First-principles data

Within HSE06+D3(BJ), GeInSbSe [P3m1] is found to have a theoretical smallest direct gap of 0.450 eV and a harmonic mean of the directional hole effective masses of 0.149 m_0.

ordered GaP0.2Sb0.8 [#82] was studied in vdW-DF-cx (remark: doubtful: the gap is so narrow that the bands may be crossed or inverted), where its theoretical smallest direct gap equals 0.099 eV.

InGaYP3 [P63mc] was studied in HSE12, where its theoretical smallest direct gap equals 1.583 eV.

TlSbF4 [C2] (+2% biaxial strain in the (001) plane, other dimensions held) was studied in HISS, where its theoretical smallest direct gap equals 5.890 eV.

Within DD-PBE0, Li2CaSe2 [#164] is found to have a theoretical smallest direct gap of 4.656 eV.

Within r2SCAN, Rb2TaSCl5 [#107] is found to have a theoretical smallest direct gap of 2.589 eV.

Within r2SCAN, MgZn4Se2Te3 [#119] (uniaxial strain ∥ [001]: -2.4%) is found to have a theoretical smallest direct gap of 1.767 eV.

LiTlSSe [#24] was studied in GW (G0W0@HSE06), where its theoretical smallest direct gap equals 2.312 eV.